Relaxed structures from a DFT study of In on Al's site near the interface of amorphous Al2O3 on amorphous InGa3Zn2O8

They can include metastable forms and reference structures, such as a clean host or a free molecule. Learned potentials proposed many of the starting structures, and made any amorphous part.

A periodic cell (Al51Ga30In11O158Zn20, charge -1, net moment 1 μB), relaxed in r2SCAN:
270
Lattice="11 0 0 0 11 0 0 0 25.3497" pbc="T T T"
Ga 8.357 3.905 0.223
O 7.866 9.381 0.202
O 0.277 9.901 0.265
In 2.496 3.901 0.448
Zn 7.583 0.342 0.718
Zn 3.597 0.67 0.686
O 5.589 7.188 0.7
Ga 9.579 9.088 0.918
Ga 5.528 5.234 0.963
Ga 3.422 7.343 1.01
O 8.944 5.467 1.13
O 5.771 3.196 1.201
O 3.67 5.469 1.153
O 1.501 7.726 1.192
In 10.98 6.183 1.258
O 8.977 2.818 1.592
O 2.981 2.28 1.671
Zn 10.92 2.848 1.709
O 3.289 10.074 1.7
O 0.349 0.966 1.764
Zn 1.428 9.721 1.897
O 8.979 10.557 2.109
O 6.265 0.353 2.161
O 0.801 4.445 2.305
O 9.853 7.795 2.311
Ga 6.027 2.095 2.612
Zn 8.285 6.402 2.742
O 5.997 5.513 2.793
O 3.919 7.806 2.783
O 7.241 8.004 3.053
Ga 10.265 0.365 3.178
Zn 8.714 3.661 3.274
Ga 5.615 7.288 3.343
Ga 3.84 9.839 3.43
Ga 2.818 2.006 3.457
In 7.28 10.016 3.457
O 0.371 9.821 3.59
O 0.937 6.705 3.835
O 4.64 2.534 3.857
O 7.278 2.461 3.916
Zn 4.763 4.573 3.903
Ga 10.7 8.061 3.946
O 2.854 0.325 4.097
Ga 1.267 4.796 4.069
O 10 1.896 4.245
O 8.728 5.25 4.269
Zn 2.773 7.132 4.336
O 5.413 9.747 4.366
O 1.75 2.943 4.574
O 3.098 5.215 4.665
O 8.698 10.7 4.87
O 2.954 8.906 5.037
Zn 1.601 10.34 5.121
Ga 8.303 1.536 5.192
O 5.177 7.217 5.168
Ga 5.48 2.445 5.561
O 5.902 4.257 5.601
O 10.023 7.994 5.619
O 0.512 4.7 5.81
Zn 10.703 2.899 5.861
Ga 4.636 8.855 5.968
O 6.648 1.121 6.069
In 7.817 5.004 6.173
Zn 4.816 5.841 6.405
O 8.739 2.886 6.474
In 2.425 3.871 6.555
Zn 10.748 6.33 6.575
O 4.037 2.442 6.725
In 9.13 9.587 6.663
O 0.53 10.298 6.666
O 4.556 10.453 6.973
O 7.092 9.153 7.159
O 0.942 2.448 7.423
O 1.341 7.059 7.441
Ga 6.337 10.812 7.392
O 9.18 5.766 7.464
O 6.33 5.995 7.646
Zn 1.515 0.587 7.729
O 3.651 5.103 7.744
Ga 0.85 8.748 7.747
O 4.231 8.054 7.778
O 8.813 0.26 8.049
Ga 4.447 1.933 8.438
In 8.041 2.25 8.462
O 10.117 8.887 8.476
O 6.138 1.196 8.675
Zn 2.908 6.731 8.666
Ga 3.875 9.8 8.656
In 6.203 7.825 8.751
O 3.159 0.74 8.868
O 2.034 9.55 8.851
Ga 5.47 4.836 8.957
Ga 0.385 2.734 9.216
O 7.144 4.014 9.165
Zn 8.782 5.144 9.223
O 9.66 3.241 9.487
O 5.529 9.729 9.579
O 0.25 0.869 9.695
O 4.531 3.296 9.663
O 1.69 3.957 9.712
Ga 9.591 10.927 9.742
Ga 9.511 7.923 9.913
O 4.89 6.312 9.966
O 7.785 7.344 9.994
Zn 1.914 0.037 10.325
O 10.075 6.238 10.324
Zn 6.331 0.254 10.536
O 8.229 1.013 10.553
O 2.146 6.977 10.561
Ga 3.098 3.343 10.804
In 0.804 5.415 11.035
O 9.797 9.49 10.988
O 3.04 9.807 11.257
O 2.494 1.724 11.469
In 9.165 2.609 11.629
Zn 7.872 6.32 11.725
O 0.11 3.455 11.82
Ga 4.455 6.366 11.758
Ga 2.211 8.318 11.857
O 5.349 1.009 12.043
O 3.535 4.676 12.035
O 8.296 4.488 12.21
O 6.101 6.881 12.432
Zn 3.698 0.162 12.473
Ga 1.118 1.525 12.747
Ga 9.858 9.136 12.833
O 10.316 1.128 12.855
O 3.512 7.499 12.95
O 8.528 7.839 12.977
O 0.679 8.479 13.008
O 0.697 5.865 13.081
Ga 6.195 1.847 13.396
O 2.003 0.026 13.467
O 8.032 2.121 13.623
Ga 6.764 8.222 13.555
O 5.954 3.661 13.655
In 0.099 4.099 13.827
Zn 4.054 4.093 13.772
Al 7.74 4.119 13.847
O 6.597 10.023 13.795
O 1.594 2.719 14.02
Al 0.753 7.157 14.222
O 9.698 10.032 14.444
Ga 9.437 0.952 14.575
O 9.329 4.126 14.786
O 7.427 5.662 14.79
Al 3.766 7.522 14.774
O 4.207 5.715 15.002
O 5.541 1.36 15.123
O 5.756 7.64 15.111
O 3.403 9.306 15.1
Al 2.034 10.47 15.112
O 2.113 6.833 15.249
O 10.364 7.258 15.287
Al 6.498 10.84 15.321
O 3.356 3.448 15.578
Al 5.855 5.823 15.662
Al 8.809 6.433 15.687
O 10.55 1.979 15.826
Al 1.579 2.529 15.822
O 8.082 0.388 15.934
Al 2.599 5.175 15.887
Al 9.971 8.973 15.925
O 0.938 4.309 15.96
O 0.708 9.645 16.024
O 2.325 0.934 16.055
O 8.305 8.165 16.098
Al 4.851 2.691 16.184
Al 9.748 3.532 16.469
O 5.852 4.138 16.489
O 5.783 9.81 16.535
Al 4.114 9.359 16.74
Al 6.633 8.215 16.758
O 8.994 5.205 17.008
O 8.1 2.872 17.062
O 4.119 7.656 17.054
O 6.682 6.381 17.23
Al 7.328 4.452 17.422
Al 8.028 1.193 17.515
O 2.684 5.336 17.636
O 4.403 1.931 17.673
O 2.963 10.191 17.663
O 1.639 2.565 17.783
Al 1.205 9.629 17.76
Al 2.77 1.017 17.922
O 10.272 9.122 18.11
O 10.402 3.472 18.21
Al 2.95 7.005 18.182
O 1.48 7.969 18.242
Al 1.27 4.362 18.292
O 6.612 0.602 18.364
O 9.463 0.821 18.483
O 6.949 8.56 18.484
O 0.988 0.217 18.584
Al 0.028 1.813 18.552
O 0.188 5.75 18.558
Al 9.539 5.09 18.969
Al 7.326 6.859 18.969
Al 10.835 7.451 18.964
O 7.575 4.806 19.137
O 9.074 6.891 19.139
Al 5.217 1.554 19.232
Al 6.464 10.06 19.424
Al 9.551 10.253 19.35
O 3.475 0.942 19.684
O 4.805 9.358 19.663
O 3.531 6.826 19.816
O 6.043 2.915 20.138
O 1.943 4.271 20.059
O 6.032 6.46 20.122
O 8.061 10.112 20.245
O 0.563 1.901 20.261
Al 1.085 0.153 20.483
Al 6.218 4.711 20.544
O 5.79 0.467 20.648
O 2.192 9.743 20.596
O 9.88 4.703 20.68
O 0.29 7.49 20.681
Al 4.985 7.846 20.666
Al 3.866 10.476 20.693
Al 3.013 5.499 20.828
O 10.539 10.324 20.776
Al 1.39 3.05 21.242
O 4.441 4.599 21.383
Al 6.651 1.825 21.496
Al 1.822 8.154 21.545
Al 0.136 5.829 21.553
O 6.346 8.62 21.601
O 3.678 8.229 21.909
Al 7.706 9.595 21.908
O 8.333 2.354 21.967
O 7.266 4.886 22.041
O 1.892 6.253 21.956
Al 8.951 4.222 22.145
O 1.1 0.406 22.279
O 2.764 2.458 22.251
O 0.502 3.991 22.405
O 3.997 10.942 22.495
Al 10.718 10.185 22.6
Al 4.202 3.406 22.673
O 9.19 9.064 22.726
O 5.699 2.479 22.849
O 9.852 6.038 22.768
O 7.191 0.119 22.86
O 0.905 8.832 23.039
Al 2.566 0.837 23.056
O 5.073 6.393 23.396
Al 8.531 1.386 23.469
Al 6.646 5.775 23.452
Al 4.284 7.912 23.504
Al 5.459 10.812 23.535
Al 9.318 7.478 23.556
O 10.026 0.49 23.874
O 9.318 3.756 23.933
O 7.645 7.122 24.043
Al 0.083 3.969 24.081
O 5.455 9.15 24.148
O 4.086 3.501 24.43
O 2.951 8.015 24.643
O 2.15 0.564 24.707
Al 5.746 2.61 24.773
O 6.684 4.587 24.826
Al 1.124 8.389 24.787
O 5.159 0.881 24.898
O 7.573 1.932 24.866
O 0.959 5.176 24.996
O 10.339 7.703 24.986
O 0.551 2.599 25.091
Al 6.649 8.207 25.077
Al 0.442 0.756 25.242

A periodic cell (Al51Ga30In11O158Zn20), relaxed in r2SCAN:
270
Lattice="11 0 0 0 11 0 0 0 25.3497" pbc="T T T"
Ga 8.35 3.897 0.226
O 7.854 9.379 0.222
O 0.268 9.903 0.275
In 2.497 3.904 0.437
Zn 7.555 0.334 0.709
Zn 3.591 0.68 0.681
O 5.601 7.194 0.742
Ga 9.572 9.09 0.922
Ga 5.527 5.238 0.963
Ga 3.408 7.339 1.016
O 5.768 3.196 1.207
O 3.668 5.469 1.164
O 8.931 5.458 1.153
In 10.963 6.185 1.25
O 1.49 7.725 1.203
O 8.971 2.815 1.607
O 2.973 2.291 1.676
Zn 10.916 2.862 1.7
O 3.279 10.098 1.717
O 0.347 0.979 1.762
Zn 1.425 9.719 1.894
O 8.969 10.556 2.126
O 6.259 0.355 2.173
O 0.772 4.461 2.326
O 9.846 7.795 2.32
Ga 6.022 2.098 2.615
O 5.991 5.509 2.802
Zn 8.28 6.408 2.754
O 3.905 7.818 2.787
O 7.24 7.999 3.103
Ga 10.267 0.375 3.161
Zn 8.685 3.681 3.264
Ga 5.601 7.289 3.325
Ga 3.831 9.856 3.442
Ga 2.807 2.013 3.458
In 7.271 10.015 3.46
O 0.362 9.829 3.59
O 4.633 2.54 3.861
O 7.266 2.463 3.931
Zn 4.749 4.575 3.896
O 0.933 6.716 3.878
Ga 10.695 8.071 3.949
O 2.847 0.341 4.119
Ga 1.255 4.809 4.08
O 10.001 1.87 4.268
O 8.72 5.249 4.287
Zn 2.776 7.14 4.344
O 5.402 9.769 4.381
O 1.743 2.947 4.582
O 3.092 5.213 4.677
O 8.658 10.694 4.9
O 2.937 8.92 5.045
Zn 1.583 10.351 5.118
Ga 8.3 1.535 5.196
O 5.144 7.229 5.159
Ga 5.482 2.454 5.556
O 5.897 4.266 5.608
O 10.017 8.005 5.624
O 0.511 4.697 5.828
Zn 10.708 2.894 5.858
Ga 4.617 8.866 5.968
O 6.649 1.147 6.101
In 7.805 5.002 6.183
Zn 4.802 5.853 6.395
O 8.746 2.883 6.479
In 2.425 3.866 6.549
Zn 10.738 6.334 6.569
O 4.044 2.453 6.729
In 9.119 9.589 6.669
O 0.508 10.309 6.659
O 4.544 10.461 6.98
O 7.088 9.166 7.181
O 0.947 2.442 7.431
O 1.333 7.067 7.432
Ga 6.32 10.818 7.394
O 9.171 5.771 7.46
O 6.311 6.014 7.64
Zn 1.505 0.575 7.745
O 3.639 5.109 7.736
Ga 0.838 8.754 7.731
O 4.215 8.067 7.789
O 8.827 0.265 8.056
Ga 4.45 1.941 8.44
In 8.039 2.242 8.456
O 10.109 8.882 8.466
O 6.135 1.196 8.685
Zn 2.894 6.735 8.662
Ga 3.863 9.812 8.666
In 6.185 7.833 8.758
O 2.012 9.592 8.82
O 3.161 0.755 8.875
Ga 5.456 4.846 8.942
O 7.133 4.015 9.107
Ga 0.38 2.742 9.22
Zn 8.774 5.144 9.218
O 9.652 3.24 9.48
O 5.519 9.736 9.585
O 0.246 0.879 9.698
O 4.525 3.31 9.658
O 1.682 3.967 9.709
Ga 9.591 10.938 9.749
Ga 9.5 7.928 9.905
O 4.879 6.312 9.964
O 7.775 7.351 9.985
Zn 1.916 0.06 10.333
O 10.062 6.242 10.309
Zn 6.325 0.258 10.541
O 8.227 1.02 10.548
O 2.109 6.991 10.537
Ga 3.092 3.353 10.801
In 0.787 5.422 11.036
O 9.793 9.498 10.974
O 3.033 9.804 11.233
O 2.485 1.735 11.46
In 9.165 2.61 11.637
Zn 7.875 6.331 11.726
O 0.099 3.473 11.813
Ga 4.465 6.363 11.763
Ga 2.205 8.316 11.846
O 5.337 1.014 12.034
O 3.529 4.681 12.03
O 8.282 4.49 12.184
O 6.105 6.891 12.423
Zn 3.703 0.143 12.473
O 10.323 1.128 12.839
Ga 1.124 1.525 12.754
Ga 9.858 9.148 12.828
O 3.509 7.502 12.932
O 8.526 7.857 12.954
O 0.674 8.486 12.992
O 0.675 5.879 13.073
Ga 6.187 1.851 13.389
O 2.01 0.023 13.455
O 8.028 2.112 13.587
O 5.951 3.667 13.632
Ga 6.764 8.233 13.553
In 0.102 4.108 13.831
Zn 4.05 4.096 13.772
Al 7.735 4.13 13.83
O 6.591 10.035 13.78
O 1.603 2.729 14.008
Al 0.742 7.168 14.219
O 9.699 10.042 14.435
Ga 9.435 0.959 14.568
O 9.317 4.093 14.763
O 7.434 5.677 14.77
Al 3.763 7.527 14.766
O 4.208 5.723 14.988
O 5.537 1.369 15.112
O 5.754 7.649 15.098
O 3.404 9.312 15.086
Al 2.036 10.477 15.109
O 2.11 6.839 15.232
O 10.353 7.271 15.282
Al 6.496 10.848 15.313
O 3.356 3.457 15.572
Al 5.858 5.83 15.647
Al 8.795 6.457 15.695
O 10.554 1.98 15.81
Al 1.581 2.537 15.817
O 8.079 0.398 15.922
O 0.935 4.317 15.936
Al 2.596 5.184 15.88
Al 9.968 8.988 15.929
O 2.328 0.943 16.044
O 0.708 9.652 16.014
O 8.296 8.188 16.086
Al 4.85 2.699 16.18
Al 9.742 3.53 16.459
O 5.857 4.146 16.469
O 5.779 9.819 16.524
Al 4.111 9.365 16.729
Al 6.626 8.226 16.753
O 8.994 5.205 16.989
O 4.116 7.66 17.042
O 8.097 2.873 17.056
O 6.69 6.39 17.212
Al 7.328 4.455 17.414
Al 8.026 1.196 17.51
O 2.679 5.342 17.628
O 4.403 1.94 17.669
O 2.962 10.198 17.652
O 1.637 2.573 17.774
Al 1.204 9.636 17.753
Al 2.77 1.024 17.918
O 10.267 9.129 18.094
O 10.399 3.474 18.201
Al 2.95 7.011 18.178
O 1.478 7.976 18.234
Al 1.274 4.365 18.3
O 6.609 0.607 18.359
O 9.46 0.822 18.478
Al 0.025 1.817 18.55
O 6.943 8.566 18.477
O 0.989 0.223 18.579
O 0.189 5.751 18.558
Al 9.538 5.092 18.964
Al 7.325 6.864 18.962
Al 10.836 7.454 18.956
O 7.573 4.814 19.127
O 9.074 6.896 19.121
Al 5.216 1.564 19.23
Al 9.545 10.252 19.346
Al 6.462 10.069 19.415
O 3.477 0.948 19.678
O 4.808 9.364 19.67
O 3.529 6.83 19.812
O 6.039 2.926 20.138
O 1.947 4.271 20.059
O 6.032 6.468 20.117
O 8.055 10.105 20.244
O 0.562 1.905 20.258
Al 1.081 0.156 20.48
Al 6.217 4.721 20.543
O 5.792 0.477 20.648
O 2.195 9.749 20.599
O 9.873 4.711 20.678
O 0.285 7.498 20.675
Al 4.983 7.851 20.668
Al 3.867 10.487 20.692
Al 3.011 5.506 20.828
O 10.536 10.324 20.771
Al 1.387 3.052 21.243
O 4.441 4.614 21.394
Al 6.647 1.837 21.494
Al 0.128 5.837 21.547
Al 1.818 8.157 21.543
O 6.337 8.613 21.625
O 3.674 8.218 21.914
Al 7.699 9.592 21.909
O 8.329 2.358 21.974
O 7.262 4.893 22.043
O 1.883 6.255 21.953
Al 8.95 4.228 22.147
O 1.093 0.409 22.279
O 2.762 2.462 22.253
O 0.492 3.991 22.403
O 3.996 10.945 22.498
Al 10.714 10.186 22.596
Al 4.199 3.41 22.673
O 9.186 9.067 22.729
O 9.852 6.043 22.769
O 7.188 0.115 22.87
O 5.697 2.482 22.853
O 0.899 8.834 23.043
Al 2.561 0.838 23.053
O 5.069 6.396 23.446
Al 8.524 1.379 23.469
Al 6.644 5.776 23.457
Al 4.277 7.915 23.511
Al 5.456 10.81 23.538
Al 9.313 7.481 23.555
O 10.023 0.492 23.88
O 9.313 3.771 23.942
Al 0.079 3.976 24.079
O 7.644 7.121 24.053
O 5.444 9.152 24.165
O 4.085 3.5 24.433
O 2.145 0.567 24.707
O 2.944 8.019 24.656
Al 5.745 2.613 24.773
O 6.681 4.586 24.834
Al 1.116 8.392 24.789
O 5.165 0.88 24.907
O 7.575 1.935 24.873
O 0.957 5.178 25.004
O 10.33 7.706 24.994
O 0.549 2.607 25.094
Al 6.64 8.203 25.082
Al 0.435 0.761 25.236

A periodic cell (Al51Ga30In11O158Zn20), relaxed in HSE06:
270
Lattice="11 0 0 0 11 0 0 0 25.3497" pbc="T T T"
Ga 8.364 3.929 0.216
O 7.861 9.364 0.214
O 0.27 9.899 0.267
In 2.523 3.899 0.403
Zn 7.53 0.308 0.692
Zn 3.583 0.685 0.671
O 5.602 7.192 0.692
Ga 5.535 5.244 0.945
Ga 9.577 9.084 0.916
Ga 3.428 7.333 0.987
O 3.678 5.466 1.119
O 8.941 5.487 1.132
O 5.779 3.191 1.194
In 10.97 6.187 1.233
O 1.503 7.715 1.176
O 8.985 2.855 1.59
O 0.336 0.988 1.731
O 2.962 2.306 1.67
Zn 10.933 2.877 1.658
O 3.275 10.12 1.735
Zn 1.43 9.703 1.878
O 8.972 10.543 2.128
O 6.275 0.359 2.185
O 0.737 4.484 2.339
O 9.865 7.798 2.314
Ga 6.04 2.103 2.608
Zn 8.291 6.417 2.749
O 5.98 5.524 2.779
O 3.923 7.818 2.751
Ga 10.275 0.386 3.128
O 7.238 8.006 3.084
Zn 8.691 3.673 3.267
Ga 5.605 7.299 3.323
Ga 3.841 9.882 3.447
Ga 2.822 2.027 3.455
In 7.28 10.011 3.458
O 0.365 9.843 3.578
O 4.649 2.549 3.85
O 7.277 2.458 3.925
Zn 4.761 4.585 3.895
O 0.937 6.736 3.889
Ga 10.7 8.087 3.947
O 2.863 0.362 4.128
Ga 1.258 4.824 4.075
O 10 1.845 4.272
O 8.694 5.248 4.281
Zn 2.79 7.145 4.296
O 5.413 9.749 4.369
O 1.758 2.964 4.574
O 3.095 5.222 4.655
O 8.62 10.684 4.926
O 2.95 8.925 5.011
O 5.137 7.221 5.148
Zn 1.589 10.345 5.103
Ga 8.296 1.526 5.196
Ga 5.475 2.463 5.553
O 5.902 4.269 5.604
O 10.015 8.032 5.617
O 0.514 4.701 5.815
Zn 10.698 2.906 5.865
Ga 4.611 8.854 5.954
O 6.636 1.16 6.098
In 7.801 4.989 6.174
Zn 4.803 5.856 6.408
O 8.741 2.87 6.478
In 2.423 3.869 6.53
Zn 10.737 6.347 6.56
O 4.046 2.465 6.73
In 9.108 9.587 6.682
O 0.551 10.312 6.672
O 4.544 10.445 6.966
O 7.093 9.178 7.21
O 0.95 2.471 7.441
O 9.165 5.754 7.434
Ga 6.31 10.823 7.376
O 1.307 7.086 7.455
O 3.612 5.108 7.723
O 6.304 6.01 7.653
Zn 1.494 0.602 7.757
O 4.219 8.058 7.773
Ga 0.839 8.774 7.759
O 8.845 0.272 8.066
Ga 4.449 1.942 8.436
In 8.045 2.233 8.462
O 10.103 8.888 8.47
Ga 3.866 9.802 8.645
O 6.133 1.188 8.68
Zn 2.872 6.727 8.661
In 6.175 7.832 8.763
O 3.165 0.748 8.858
O 2.032 9.566 8.857
Ga 5.463 4.844 8.956
O 7.133 4.001 9.089
Ga 0.382 2.748 9.232
Zn 8.785 5.133 9.197
O 9.652 3.231 9.483
O 4.508 3.311 9.648
O 5.499 9.726 9.587
O 0.262 0.879 9.688
O 1.669 3.966 9.756
Ga 9.602 10.949 9.759
Ga 9.482 7.935 9.905
O 4.883 6.304 9.976
O 7.765 7.35 9.983
Zn 1.949 0.063 10.338
O 10.053 6.252 10.304
Zn 6.317 0.258 10.54
O 8.239 1.027 10.554
O 2.109 6.963 10.567
Ga 3.09 3.352 10.818
O 9.783 9.498 10.979
In 0.755 5.426 11.055
O 3.015 9.794 11.281
O 2.479 1.732 11.48
In 9.167 2.609 11.653
Zn 7.861 6.329 11.739
O 0.064 3.502 11.831
Ga 4.463 6.355 11.774
Ga 2.207 8.293 11.867
O 3.572 4.66 12.044
O 5.353 0.995 12.062
O 8.262 4.476 12.196
O 6.096 6.894 12.437
Zn 3.724 0.107 12.506
Ga 1.147 1.496 12.796
Ga 9.858 9.13 12.832
O 10.344 1.137 12.856
O 3.508 7.481 12.955
O 8.515 7.86 12.958
O 0.666 8.461 13
O 0.679 5.861 13.093
Ga 6.207 1.826 13.417
O 2.033 0.015 13.502
O 8.043 2.088 13.593
Ga 6.76 8.226 13.571
O 5.973 3.638 13.673
In 0.103 4.097 13.847
Zn 4.085 4.096 13.791
Al 7.745 4.118 13.847
O 6.582 10.022 13.813
O 1.595 2.727 14.029
Al 0.746 7.152 14.232
O 9.704 10.036 14.433
Ga 9.442 0.954 14.576
O 9.323 4.072 14.775
O 7.446 5.664 14.79
Al 3.764 7.51 14.794
O 4.218 5.712 15.012
O 5.548 1.354 15.135
O 5.767 7.633 15.12
O 3.414 9.293 15.108
O 2.112 6.815 15.243
Al 2.052 10.462 15.151
O 10.349 7.261 15.284
Al 6.501 10.832 15.343
O 3.368 3.445 15.582
Al 5.869 5.821 15.667
Al 8.793 6.45 15.722
O 10.555 1.969 15.825
Al 1.583 2.531 15.834
O 8.086 0.388 15.935
Al 2.605 5.166 15.895
Al 9.975 8.978 15.915
O 0.946 4.304 15.957
O 0.706 9.639 16.026
O 2.329 0.94 16.064
O 8.309 8.184 16.106
Al 4.859 2.689 16.198
Al 9.746 3.512 16.47
O 5.864 4.137 16.491
O 5.784 9.798 16.548
Al 6.64 8.213 16.772
Al 4.119 9.341 16.753
O 9.004 5.189 16.999
O 4.112 7.636 17.044
O 8.105 2.861 17.073
O 6.71 6.379 17.222
Al 7.34 4.441 17.423
Al 8.033 1.182 17.523
O 2.681 5.327 17.639
O 2.951 10.183 17.642
O 4.41 1.925 17.681
O 1.642 2.562 17.787
Al 1.197 9.62 17.767
Al 2.775 1.011 17.926
O 10.283 9.117 18.118
O 10.409 3.466 18.209
Al 2.946 6.994 18.182
O 1.482 7.961 18.245
Al 1.271 4.354 18.298
O 6.62 0.588 18.372
O 9.475 0.817 18.477
O 6.944 8.54 18.498
O 0.994 0.212 18.587
Al 0.037 1.809 18.553
O 0.194 5.741 18.567
Al 9.547 5.083 18.969
Al 7.335 6.843 18.975
Al 10.839 7.443 18.966
O 7.578 4.803 19.134
O 9.081 6.88 19.126
Al 5.227 1.536 19.235
Al 9.566 10.254 19.347
Al 6.468 10.042 19.445
O 4.796 9.356 19.645
O 3.486 0.924 19.68
O 3.543 6.815 19.808
O 6.048 2.906 20.143
O 1.952 4.268 20.061
O 6.039 6.45 20.128
O 8.077 10.114 20.236
O 0.575 1.897 20.259
Al 1.089 0.15 20.481
Al 6.222 4.701 20.545
Al 4.988 7.844 20.645
O 2.19 9.737 20.599
O 5.801 0.459 20.654
O 9.879 4.701 20.682
O 0.29 7.483 20.682
Al 3.863 10.46 20.689
Al 3.022 5.495 20.827
O 10.545 10.322 20.776
Al 1.398 3.047 21.238
O 4.447 4.592 21.39
Al 6.663 1.818 21.491
Al 0.143 5.821 21.544
Al 1.821 8.147 21.538
O 6.35 8.647 21.556
O 1.898 6.253 21.946
O 3.684 8.227 21.894
Al 7.716 9.599 21.895
O 8.338 2.354 21.973
O 7.268 4.878 22.043
Al 8.954 4.22 22.144
O 2.767 2.451 22.25
O 1.099 0.401 22.276
O 0.512 3.993 22.395
O 3.997 10.94 22.489
Al 10.722 10.18 22.592
Al 4.215 3.382 22.659
O 9.193 9.063 22.719
O 5.706 2.453 22.849
O 9.87 6.032 22.77
O 7.203 0.115 22.857
Al 2.565 0.828 23.043
O 0.903 8.827 23.037
Al 6.65 5.776 23.444
O 5.087 6.413 23.403
Al 8.533 1.382 23.466
Al 9.33 7.477 23.541
Al 4.288 7.926 23.49
Al 5.466 10.821 23.513
O 10.029 0.487 23.87
O 9.323 3.763 23.935
O 7.656 7.123 24.02
Al 0.087 3.972 24.065
O 5.468 9.156 24.124
O 4.104 3.485 24.415
O 2.959 8.031 24.64
O 2.148 0.56 24.695
Al 5.761 2.595 24.768
O 6.692 4.597 24.828
Al 1.124 8.393 24.779
O 5.173 0.865 24.903
O 7.58 1.92 24.867
O 0.965 5.154 25.01
O 10.339 7.706 24.983
Al 6.65 8.198 25.047
O 0.563 2.599 25.066
Al 0.437 0.757 25.216
